First-principles data

Crystal  Case  Theory  Remark  Energy of the molecule beside the bond before it reacts (relative to the free gas and the empty glass) [eV]
amorphous Si40C44H60 (SiC:H, [H] = 42 at.%)  reaction Si-H + NH3 → Si-NH2 + H2 of one molecule with one Si-H bond, at one 1.49 Å bond picked as typical, with the attacked Si bonded to 1 H, 2 C and 1 Si, and the leaving H to 1 Si  rev-vdW-DF2 on r2SCAN+rVV10 geometries  not checked against measurements; the glass is a bond-switching model  -0.04
non-crystalline GeS2  reaction Ge-S + H2O → Ge-OH + H-S of one molecule with one Ge-S bond, single 2.15 Å bond picked for low TS energy, attacked Ge 3-fold coordinated by S, leaving S 2-fold coordinated by Ge, bond angle at that S 105°  PBE0-D3(BJ) on r2SCAN+rVV10 geometries  not checked against measurements; a learned potential made the glass  -1.41
non-crystalline Si2N2O  reaction Si-O + H2O → Si-OH + H-O of one molecule with one Si-O bond, representative scissile bond of 1.64 Å, attacked Si center bearing 1 O and 3 N, departing O 2-fold coordinated by Si with a bond angle of 128°  r2SCAN on r2SCAN+rVV10 geometries  not checked against measurements; a learned potential made the glass  0.06
organosilica glass (SiCOH) with Si:CH3 = 3:2 (model composition Si27C18O45H54)  reaction Si-O + HF → Si-F + H-O of one molecule with one Si-O bond, scissile bond of 1.63 Å chosen to give a low-energy transition structure, attacked Si center bearing 3 O and 1 C, departing O 2-fold coordinated by Si with a bond angle of 134°  r2SCAN+rVV10  not checked against measurements; the glass is a bond-switching model  -0.44
Si-rich a-SiN:H with 13 at.% H (Si52N56H16 model)  reaction Si-H + H2O → Si-OH + H2 of one molecule with one Si-H bond, at one 1.49 Å bond picked for a low transition state and for a low product, with the attacked Si bonded to 2 H and 2 N, and the leaving H to 1 Si  PBE0-D3(BJ) on r2SCAN+rVV10 geometries  not checked against measurements; the glass is a bond-switching model  -0.45
amorphous SiOCN network in which 11% of the atoms are hydrogen (simulation cell Si40O40N18C10H14)  reaction Si-N + H2 → Si-H + H-N of one molecule with one Si-N bond, one reaction site picked for a low-lying product, bond length 1.75 Å, first shell of the attacked Si: 2 O and 2 N, of the leaving N: 3 Si at 125° and 126° to the bond  rev-vdW-DF2 on r2SCAN+rVV10 geometries  not checked against measurements; the glass is a bond-switching model  -0.16
x = 1.5 composition of a-SiOₓ modeled by Si44O66  reaction Si-Si + HF → Si-F + H-Si of one molecule with one Si-Si bond, cleaving one typical 2.32 Å bond, attacked Si center with 3 O and 1 Si ligands, leaving Si with 2 O and 2 Si, angles to the bond at the leaving atom 97°, 109° and 130°  PBE0-D3(BJ) on r2SCAN+rVV10 geometries  not checked against measurements; the glass is a bond-switching model  0.01
Si44N62H26 supercell representing amorphous SiN:H with 20 at% H  reaction Si-H + H2O → Si-OH + H2 of one molecule with one Si-H bond, r(Si–H) = 1.49 Å, one bond selected for low ETS, attacked Si CN = 1 (H) + 3 (N), leaving H CN = 1 (Si)  PBE0-D3(BJ) on r2SCAN+rVV10 geometries  not checked against measurements; the glass is a bond-switching model  0.14